DFT results

Q: What does r²SCAN give for CsNb$_2$Ir$_{17}$ (P$\bar{3}$m1)?
A: The bulk modulus is 101 GPa.

Q: What does r²SCAN give for TaCo$_4$Ga$_3$ (Pmmn)?
A: The bulk modulus is 196 GPa.

Experiment gives MgAl2O4 (spinel, Fd-3m) a bulk modulus of 196 GPa (from measured single-crystal elastic constants).
Q: What does r²SCAN give for MgAl2O4 (P21/m)?
A: The bulk modulus is 173 GPa.

Task: estimate the r2SCAN+rVV10 result for CuCrO4 (Pnma).
Answer: bulk modulus 66 GPa

Q: What does r2SCAN+U give for PtTi$_5$O$_{12}$ (Pnc2)?
A: The bulk modulus is 234 GPa.

Q: What does r2SCAN+rVV10 give for BaInGeF (P4/nmm)?
A: The bulk modulus is 48 GPa.

Task: estimate the r²SCAN result for WN$_2$ (Pa$\bar{3}$).
Answer: bulk modulus 333 GPa

Task: estimate the r²SCAN result for AlVN2 (P63/mmc).
Answer: bulk modulus 311 GPa

Q: What does PBEsol give for Ca16Hf15TeO48 (P-1)?
A: The bulk modulus is 163 GPa.

Q: What does r2SCAN+rVV10 give for Rb$_2$NaLiCa$_4$I$_{12}$ (P2$_1$/c)?
A: The bulk modulus is 18 GPa.

Task: estimate the r²SCAN result for OsPd$_{11}$Au$_4$Sn$_{16}$ (C2/m).
Answer: bulk modulus 114 GPa

Task: estimate the r2SCAN+U result for Co$_2$ScAl$_3$O$_8$ (P4$_3$32).
Answer: bulk modulus 196 GPa

Task: estimate the r2SCAN+D4 result for BiCuTe$_2$ (Pnma).
Answer: bulk modulus 40 GPa

Task: estimate the r²SCAN result for Na2Ti2O5 (Ima2).
Answer: bulk modulus 89 GPa

Task: estimate the r²SCAN result for Mg$_6$Ti$_9$N$_{16}$ (R$\bar{3}$m).
Answer: bulk modulus 210 GPa

Task: estimate the r²SCAN result for TlCd$_2$O$_2$(BO$_3$) (Pbam).
Answer: bulk modulus 132 GPa

Task: estimate the r²SCAN result for Zr3ON (R-3).
Answer: bulk modulus 195 GPa

Q: What does r²SCAN give for IrO$_2$ (P$\bar{3}$m1)?
A: The bulk modulus is 73 GPa.

Q: What does r2SCAN+U give for Al$_2$VO$_4$ (P$\bar{4}$m2)?
A: The bulk modulus is 213 GPa.

Q: What does r2SCAN+rVV10 give for TlLaO$_2$ (R$\bar{3}$m)?
A: The bulk modulus is 83 GPa.

Q: What does r²SCAN give for Li6Zn3N4 (P3m1)?
A: The bulk modulus is 97 GPa.

Q: What does r²SCAN give for BaCoS2 (P21/m)?
A: The bulk modulus is 51 GPa.

Task: estimate the r²SCAN result for HoMoO4Cl (C2/m).
Answer: bulk modulus 82 GPa

Task: estimate the r²SCAN result for CsHf$_5$Zr$_2$N$_8$ (R$\bar{3}$m).
Answer: bulk modulus 191 GPa

Task: estimate the r²SCAN result for MoSb$_2$O$_8$ (P2$_1$).
Answer: bulk modulus 105 GPa

Q: What does r²SCAN give for L21 TiMnCo$_2$?
A: The bulk modulus is 168 GPa.

Q: What does r²SCAN give for LiPtRhO$_4$ (P2/m)?
A: The bulk modulus is 70 GPa.

Task: estimate the PBEsol result for Zr3Ir3SiP2 (P-62m).
Answer: bulk modulus 234 GPa

Q: What does r²SCAN give for Be$_2$SiC$_2$ (Pmm2)?
A: The bulk modulus is 214 GPa.

Task: estimate the r2SCAN+rVV10 result for KNi$_3$Si$_6$ (P$\bar{3}$m1).
Answer: bulk modulus 89 GPa

Task: estimate the r²SCAN result for Zr3TiO (Pm-3m).
Answer: bulk modulus 139 GPa

Task: estimate the r²SCAN result for rock-salt YN (Fm$\bar{3}$m).
Answer: bulk modulus 170 GPa